First-principles data

As (arsenic) (space group P-3m1, No. 164), 2D form, number of layers: 4 | PBEsol+D3(BJ) | CBM depth below vacuum: 4.2 eV
Cu2MgSiS4 (space group I-42m, No. 121), (100) face, 8.1 Å slab | HSE | CBM depth below vacuum: 4.4 eV
In2Ga2P3As (space group Cm), (010) surface, 4.0 Å film | HISS | CBM depth below vacuum: 3.5 eV
MoCu2Se4 (space group I-42m, No. 121), 2D form, number of layers: 4 | HSE12s | CBM depth below vacuum: 4.4 eV
SnPS3 (space group R-3, No. 148), 2D form, 1 ML | LDA | CBM depth below vacuum: 4.4 eV
Mo3S2SeTe3 (space group Cm, No. 8), 2D form, number of layers: 2 | mTASK (remark: doubtful) | CBM depth below vacuum: 4.5 eV
GaIn5TeSe5 (space group Cm, No. 8), 2D form, number of layers: 2 | TASK (remark: doubtful) | CBM depth below vacuum: 3.7 eV
MgCdTe2 (space group Pmc21), (110) surface, 15.8 Å film | TASK | CBM depth below vacuum: 2.8 eV
AuAgK2S2 (space group C2/m, No. 12), (010) face, 12.6 Å slab | r²SCAN | CBM depth below vacuum: 2.3 eV
In2Sc2YN5 (space group I4/mmm, No. 139), (110) face, 7.0 Å slab | GGA-PBEsol | CBM depth below vacuum: 3.5 eV
Sb2SeTe2 (space group P21/m), sheet, 2 layers | r²SCAN+D3(BJ) | CBM depth below vacuum: 4.4 eV
Hg3SeTe2 (space group I-4m2, No. 119), (100) face, 9.1 Å slab | rSCAN | CBM depth below vacuum: 4.5 eV
Bi2HgRb2Cs2 (space group R-3m, No. 166), (11-20) face, 12.7 Å slab | HSE | CBM depth below vacuum: 2.1 eV
Mo3W2S9Se, neutral Se on the S site (SeS) (site 1 of 9) in a sheet, 30-atom supercell | r²SCAN (remark: doubtful) | CBM depth below vacuum: 4.1 eV
K2ZrF6 (dipotassium hexafluorozirconate) (space group C2/c, No. 15), (010) face, 11.4 Å slab | r²SCAN+SOC | CBM depth below vacuum: 1.2 eV
BaV2O6 (barium metavanadate) (space group C2/m, No. 12), (010) face, 3.7 Å slab | GGA-PBEsol | CBM depth below vacuum: 4.3 eV
NiGeO3 (space group R-3, No. 148), (0001) face, 9.1 Å slab | r²SCAN | CBM depth below vacuum: 3.5 eV
Sn2Sr5, (001)-oriented film, ca. 8 Å thick | r²SCAN | CBM depth below vacuum: 2.7 eV
Al4InPAs4 (space group Cm, No. 8), (010) face, 6.1 Å slab | r²SCAN | CBM depth below vacuum: 4.9 eV
Zn3Mg3S5Se (space group Cm, No. 8), (010) face, 11.8 Å slab | r²SCAN | CBM depth below vacuum: 3.1 eV
V2MgCl6 (space group C2/m, No. 12), 2D form, number of layers: 2 | rVV10 (remark: not the ground state) | CBM depth below vacuum: 3.5 eV
SnO2 (tin(IV) oxide) (space group Fd-3m, No. 227), (001) face, 8.9 Å slab | r²SCAN | CBM depth below vacuum: 4.9 eV; vs expt.: SnO2 (rutile, P42/mnm): electron affinity = 4.5 eV (approximate, from conduction band minimum versus vacuum)
Bi2SrBaLi2 (space group P-3m1, No. 164), (11-20) face, 9.9 Å slab | LDA | CBM depth below vacuum: 2.4 eV
Bi3NaO4Br2 (space group Amm2, No. 38), (110) face, 5.9 Å slab | N12 | CBM depth below vacuum: 2.4 eV